Calculated properties

According to ωB97M-V/SMD//B3LYP-D4 with no outer waters, the aqueous conversion of [Zr(C6H4NO2)(OH)(H2O)5]²⁺ (dodecahedral, singlet, ligand bound by 1 carboxyl O and 1 ring N) to [Zr(C6H4NO2)(OH)(H2O)4]²⁺ (pentagonal bipyramidal, singlet, ligand bound by 1 carboxyl O and 1 ring N) (balanced by liquid water; ligand, in any protonation state: picolinate) (remark: not checked against measurements) has a standard Gibbs energy difference (products − reactants) at 25 °C of -9.2 kJ mol⁻¹.

According to r2SCAN-D4/SMD//B3LYP-D4 with no outer waters, the aqueous conversion of [Zr(C9H6NO)(OH)(H2O)4]²⁺ (distorted pentagonal bipyramidal, singlet, ligand bound by 1 phenolic O and 1 ring N) to [Zr(C9H7NO)(OH)2(H2O)4]²⁺ (pentagonal bipyramidal, singlet, ligand bound by 1 phenolic O, protonated at ring N) (balanced by liquid water; ligand, in any protonation state: 8-hydroxyquinolinate) (remark: not checked against measurements) has a standard Gibbs energy difference (products − reactants) at 25 °C of 2.5 kJ mol⁻¹.

At the r2SCAN-D4/SMD//B3LYP-D4 with no outer waters level, the aqueous conversion of [MoO3(C6H5O3)(OH)]²⁻ (distorted octahedral, singlet, ligand bound by 1 carbonyl O and 1 phenolic O) to [MoO3(C6H5O3)(OH)(H2O)]²⁻ (octahedral, singlet, ligand bound by 1 phenolic O) (balanced by liquid water; ligand, in any protonation state: maltolate) (remark: not checked against measurements) shows a standard Gibbs energy difference (products − reactants) at 25 °C of 17.7 kJ mol⁻¹.

According to PBE0-D3(BJ)/SMD//B3LYP-D4 with no outer waters, the aqueous conversion of [TiCl2(OH)2(H2O)2]⁻ (distorted octahedral, doublet) to [TiCl2(OH)2]⁻ (tetrahedral, doublet) (stoichiometry completed with H₂O(l)) (remark: not checked against measurements) has a standard Gibbs energy difference (products − reactants) at 25 °C of 0.5 kJ mol⁻¹.

According to PBE0-D3(BJ)/SMD//B3LYP-D4 with no outer waters, the aqueous conversion of [As(H2SiO4)(OH)2]⁻ (trigonal pyramidal, singlet, ligand bound by 1 O, protonated at O ×2) to [AsO(H3SiO4)(OH)]⁻ (trigonal pyramidal, singlet, ligand bound by 1 O, protonated at O ×3) (balanced by liquid water; ligand, in any protonation state: silicate) (remark: not checked against measurements) has a standard Gibbs energy difference (products − reactants) at 25 °C of -3.6 kJ mol⁻¹.

At the ωB97M-V/SMD//B3LYP-D4 with no outer waters level, the aqueous conversion of [Zn(C6H15NO3)(H2O)2]²⁺ (distorted octahedral, singlet, ligand bound by 3 alcohol OH and 1 amine N, protonated at coordinated alcohol O ×3) to [Zn(C6H15NO3)(H2O)]²⁺ (trigonal bipyramidal, singlet, ligand bound by 3 alcohol OH and 1 amine N, protonated at coordinated alcohol O ×3) (balanced by liquid water; ligand, in any protonation state: triethanolamine) (remark: not checked against measurements) shows a standard Gibbs energy difference (products − reactants) at 25 °C of 6.6 kJ mol⁻¹.

According to r2SCAN-D4/SMD//B3LYP-D4 with no outer waters, the aqueous conversion of [CoBr2(H2O)4] (octahedral, quartet) to [CoBr2(H2O)2] (tetrahedral, quartet) (stoichiometry completed with H₂O(l)) (remark: not checked against measurements) has a standard Gibbs energy difference (products − reactants) at 25 °C of -2.9 kJ mol⁻¹.

According to LC-ωPBE-D3(BJ)/SMD//B3LYP-D4 with no outer waters, the aqueous conversion of [Au(C10H13N2O8)(OH)]³⁻ (linear, singlet, ligand bound by 1 carboxyl O, protonated at amine N) to [Au(C10H12N2O8)]³⁻ (linear, singlet, ligand bound by 2 carboxyl O) (balanced by liquid water; ligand, in any protonation state: ethylenediaminetetraacetate) (remark: not checked against measurements) has a standard Gibbs energy difference (products − reactants) at 25 °C of 1.2 kJ mol⁻¹.

According to PBE0-D3(BJ)/SMD//B3LYP-D4 with no outer waters, the aqueous conversion of [La(C10H12N2O8)(H2O)3]⁻ (roughly capped square antiprismatic, singlet, ligand bound by 2 amine N and 4 carboxyl O) to [La(C10H12N2O8)(H2O)]⁻ (pentagonal bipyramidal, singlet, ligand bound by 2 amine N and 4 carboxyl O) (balanced by liquid water; ligand, in any protonation state: ethylenediaminetetraacetate) (remark: not checked against measurements) has a standard Gibbs energy difference (products − reactants) at 25 °C of -17.9 kJ mol⁻¹.

According to r2SCAN-D4/SMD//B3LYP-D4 with no outer waters, the aqueous conversion of [Cd(C4H5O6)(H2O)6]⁺ (capped trigonal prismatic, singlet, ligand bound by 1 carboxyl O, protonated at alcohol O ×2 and carboxyl O) to [Cd(C4H5O6)(H2O)5]⁺ (octahedral, singlet, ligand bound by 1 carboxyl O, protonated at alcohol O ×2 and carboxyl O) (balanced by liquid water; ligand, in any protonation state: L-tartrate) (remark: not checked against measurements) has a standard Gibbs energy difference (products − reactants) at 25 °C of -14.9 kJ mol⁻¹.

According to r2SCAN-D4/SMD//B3LYP-D4 with no outer waters, the aqueous conversion of [Ti(NH2OH)(H2O)5]³⁺ (octahedral, doublet, ligand bound by 1 O on N, protonated at amine N) to [Ti(NH2OH)(H2O)6]³⁺ (capped trigonal prismatic, doublet, ligand bound by 1 O on N, protonated at amine N) (balanced by liquid water; ligand, in any protonation state: hydroxylamine) (remark: not checked against measurements) has a standard Gibbs energy difference (products − reactants) at 25 °C of 18.5 kJ mol⁻¹.

At the r2SCAN-D4/SMD//B3LYP-D4 with no outer waters level, the aqueous conversion of [Co(C2H2N3)(C2H3N3)(H2O)4]⁺ (octahedral, quartet, ligand bound by 2 ring N, protonated at ring N) to [Co(C2H3N3)2(OH)(H2O)]⁺ (tetrahedral, quartet, ligand bound by 2 ring N, protonated at ring N ×2) (balanced by liquid water; ligand, in any protonation state: 1,2,4-triazole) (remark: not checked against measurements) shows a standard Gibbs energy difference (products − reactants) at 25 °C of 15.5 kJ mol⁻¹.

At the PBE0-D3(BJ)/SMD//B3LYP-D4 with no outer waters level, the aqueous conversion of [Cu(C9H6NO)(H2O)4]⁺ (octahedral, doublet, ligand bound by 1 phenolic O and 1 ring N) to [Cu(C9H6NO)(H2O)3]⁺ (square pyramidal, doublet, ligand bound by 1 phenolic O and 1 ring N) (balanced by liquid water; ligand, in any protonation state: 8-hydroxyquinolinate) (remark: not checked against measurements) shows a standard Gibbs energy difference (products − reactants) at 25 °C of -3.6 kJ mol⁻¹.

At the PBE0-D3(BJ)/SMD//B3LYP-D4 with no outer waters level, the aqueous conversion of [Mn(H3SiO4)2(H2O)4] (octahedral, sextet, ligand bound by 2 O, protonated at O ×6) to [Mn(H3SiO4)2(H2O)3] (trigonal bipyramidal, sextet, ligand bound by 2 O, protonated at O ×6) (balanced by liquid water; ligand, in any protonation state: silicate) (remark: not checked against measurements) shows a standard Gibbs energy difference (products − reactants) at 25 °C of -1.8 kJ mol⁻¹.

At the PBE0-D3(BJ)/SMD//B3LYP-D4 with no outer waters level, the aqueous conversion of [Bi(NH3)3(H2O)5]³⁺ (distorted dodecahedral, singlet) to [Bi(NH3)3(H2O)3]³⁺ (octahedral, singlet) (stoichiometry completed with H₂O(l)) (remark: not checked against measurements) shows a standard Gibbs energy difference (products − reactants) at 25 °C of -9.4 kJ mol⁻¹.

According to LC-ωPBE-D3(BJ)/SMD//B3LYP-D4 with no outer waters, the aqueous conversion of [Cu(C4H5NO4)(H2O)2] (square pyramidal, doublet, ligand bound by 1 amine N and 2 carboxyl O) to [Cu(C4H5NO4)(H2O)4] (octahedral, doublet, ligand bound by 1 amine N and 1 carboxyl O) (balanced by liquid water; ligand, in any protonation state: L-aspartate) (remark: not checked against measurements) has a standard Gibbs energy difference (products − reactants) at 25 °C of 7.1 kJ mol⁻¹.

At the r2SCAN-D4/SMD//B3LYP-D4 with no outer waters level, the aqueous conversion of [Pb(C2H3O2)2(H2O)] (roughly square pyramidal, singlet, ligand bound by 4 carboxyl O) to [Pb(C2H3O2)2] (pyramidal, with the ion at the apex, singlet, ligand bound by 4 carboxyl O) (balanced by liquid water; ligand, in any protonation state: acetate) (remark: not checked against measurements) shows a standard Gibbs energy difference (products − reactants) at 25 °C of 3.7 kJ mol⁻¹.

According to LC-ωPBE-D3(BJ)/SMD//B3LYP-D4 with no outer waters, the aqueous conversion of [Ni(CH2N5)2(OH)(H2O)3]⁻ (octahedral, triplet, ligand bound by 2 ring N) to [Ni(CH2N5)2(OH)(H2O)]⁻ (square planar, singlet, ligand bound by 2 ring N) (balanced by liquid water; ligand, in any protonation state: 5-aminotetrazolate) (remark: not checked against measurements; a species may have a lower form) has a standard Gibbs energy difference (products − reactants) at 25 °C of 3.5 kJ mol⁻¹.

According to r2SCAN-D4/SMD//B3LYP-D4 with no outer waters, the aqueous conversion of [Cr(SO4)2(H2O)4]⁻ (octahedral, quartet, ligand bound by 2 sulfuryl O) to [Cr(SO4)2(H2O)3]⁻ (octahedral, quartet, ligand bound by 3 sulfuryl O) (balanced by liquid water; ligand, in any protonation state: sulfate) (remark: not checked against measurements) has a standard Gibbs energy difference (products − reactants) at 25 °C of 5.4 kJ mol⁻¹.

At the ωB97M-V/SMD//B3LYP-D4 with 12 explicit outer waters and a learned potential's vibrations level, the aqueous conversion of [Fe(C4H14N3)(OH)(H2O)3]³⁺ (octahedral, sextet, ligand bound by 2 amine N, protonated at amine N) to [Fe(C4H15N3)(OH)2(H2O)3]³⁺ (octahedral, sextet, ligand bound by 1 amine N, protonated at amine N ×2) (balanced by liquid water; ligand, in any protonation state: diethylenetriamine) (remark: not checked against measurements; unsure by about 10 kJ/mol) shows a standard Gibbs energy difference (products − reactants) at 25 °C of 23.0 kJ mol⁻¹.

At the LC-ωPBE-D3(BJ)/SMD//B3LYP-D4 with no outer waters level, the aqueous conversion of [Pt(C10H12N2O8)]²⁻ (square planar, singlet, ligand bound by 2 amine N and 2 carboxyl O) to [Pt(C10H12N2O8)(H2O)]²⁻ (square planar, singlet, ligand bound by 2 amine N and 1 carboxyl O) (balanced by liquid water; ligand, in any protonation state: ethylenediaminetetraacetate) (remark: not checked against measurements) shows a standard Gibbs energy difference (products − reactants) at 25 °C of 26.0 kJ mol⁻¹.

According to ωB97M-V/SMD//B3LYP-D4 with no outer waters, the aqueous conversion of [Ce(C2F3O2)(H2O)8]²⁺ (tricapped trigonal prismatic, doublet, ligand bound by 1 carboxyl O) to [Ce(C2F3O2)(H2O)7]²⁺ (dodecahedral, doublet, ligand bound by 1 carboxyl O) (balanced by liquid water; ligand, in any protonation state: trifluoroacetate) (remark: not checked against measurements) has a standard Gibbs energy difference (products − reactants) at 25 °C of -3.5 kJ mol⁻¹.

At the LC-ωPBE-D3(BJ)/SMD//B3LYP-D4 with no outer waters level, the reaction [NbOBr(OH)2(H2O)2] (distorted octahedral, S = 0) → [NbOBr(OH)2(H2O)] (trigonal bipyramidal, S = 0) in water (stoichiometry completed with H₂O(l)) (remark: not checked against measurements) shows a standard Gibbs energy difference (products − reactants) at 25 °C of 13.0 kJ mol⁻¹.

At the ωB97M-V/SMD//B3LYP-D4 with no outer waters level, the aqueous conversion of [Ce(C3H5O3)(H2O)7]²⁺ (tricapped trigonal prismatic, doublet, ligand bound by 1 alcohol OH and 1 carboxyl O, protonated at coordinated alcohol O) to [Ce(C3H5O3)(H2O)7]²⁺ (square antiprismatic, doublet, ligand bound by 1 carboxyl O, protonated at alcohol O) (ligand, in any protonation state: L-lactate) (remark: not checked against measurements) shows a standard Gibbs energy difference (products − reactants) at 25 °C of 9.2 kJ mol⁻¹.

According to PBE0-D3(BJ)/SMD//B3LYP-D4 with no outer waters, the aqueous conversion of [Zr(C3H6NO3)(OH)3(H2O)] (distorted octahedral, singlet, ligand bound by 1 amine N and 1 carboxyl O, protonated at alcohol O) to [Zr(C3H6NO3)(OH)3] (octahedral, singlet, ligand bound by 1 alcohol OH, 1 amine N and 1 carboxyl O, protonated at coordinated alcohol O) (balanced by liquid water; ligand, in any protonation state: L-serinate) (remark: not checked against measurements) has a standard Gibbs energy difference (products − reactants) at 25 °C of -1.8 kJ mol⁻¹.

According to LC-ωPBE-D3(BJ)/SMD//B3LYP-D4 with no outer waters, the aqueous conversion of [Ce(C3H2O4)2(OH)(H2O)2]²⁻ (distorted pentagonal bipyramidal, doublet, ligand bound by 4 carboxyl O) to [Ce(C3H2O4)2(OH)(H2O)]²⁻ (octahedral, doublet, ligand bound by 4 carboxyl O) (balanced by liquid water; ligand, in any protonation state: malonate) (remark: not checked against measurements) has a standard Gibbs energy difference (products − reactants) at 25 °C of -7.4 kJ mol⁻¹.

At the LC-ωPBE-D3(BJ)/SMD//B3LYP-D4 with no outer waters level, the aqueous conversion of [Zn(C6H8N3O2)(H2O)3]⁺ (octahedral, singlet, ligand bound by 1 amine N, 1 carboxyl O and 1 ring N, protonated at ring N) to [Zn(C6H8N3O2)(H2O)2]⁺ (square pyramidal, singlet, ligand bound by 1 amine N, 1 carboxyl O and 1 ring N, protonated at ring N) (balanced by liquid water; ligand, in any protonation state: L-histidinate) (remark: not checked against measurements) shows a standard Gibbs energy difference (products − reactants) at 25 °C of -4.6 kJ mol⁻¹.

At the ωB97M-V/SMD//B3LYP-D4 with no outer waters level, the aqueous conversion of [TiF4(OH)(H2O)]²⁻ (octahedral, doublet) to [TiF4(OH)]²⁻ (trigonal bipyramidal, doublet) (stoichiometry completed with H₂O(l)) (remark: not checked against measurements) shows a standard Gibbs energy difference (products − reactants) at 25 °C of 0.8 kJ mol⁻¹.

At the ωB97M-V/SMD//B3LYP-D4 with 12 explicit outer waters and a learned potential's vibrations level, the aqueous conversion of [Ce(C2O4)3(H2O)2]³⁻ (dodecahedral, doublet, ligand bound by 6 carboxyl O) to [Ce(C2O4)3(H2O)3]³⁻ (tricapped trigonal prismatic, doublet, ligand bound by 6 carboxyl O) (balanced by liquid water; ligand, in any protonation state: oxalate) (remark: not checked against measurements; unsure by about 10 kJ/mol) shows a standard Gibbs energy difference (products − reactants) at 25 °C of 13.0 kJ mol⁻¹.

According to ωB97M-V/SMD//B3LYP-D4 with 12 explicit outer waters and a learned potential's vibrations, the aqueous conversion of [Hf(C2H3O2)2(H2O)4]²⁺ (dodecahedral, singlet, ligand bound by 4 carboxyl O) to [Hf(C2H3O2)(C2H4O2)(OH)(H2O)5]²⁺ (dodecahedral, singlet, ligand bound by 2 carboxyl O, protonated at carboxyl O) (balanced by liquid water; ligand, in any protonation state: acetate) (remark: not checked against measurements; unsure by about 10 kJ/mol) has a standard Gibbs energy difference (products − reactants) at 25 °C of 16.0 kJ mol⁻¹.

According to ωB97M-V/SMD//B3LYP-D4 with 12 explicit outer waters and a learned potential's vibrations, the aqueous conversion of [Hg(C3H3O4)(H2O)4]⁺ (square pyramidal, singlet, ligand bound by 1 carboxyl O, protonated at carboxyl O) to [Hg(C3H3O4)(H2O)5]⁺ (octahedral, singlet, ligand bound by 1 carboxyl O, protonated at carboxyl O) (balanced by liquid water; ligand, in any protonation state: malonate) (remark: not checked against measurements; unsure by about 10 kJ/mol) has a standard Gibbs energy difference (products − reactants) at 25 °C of 5.0 kJ mol⁻¹.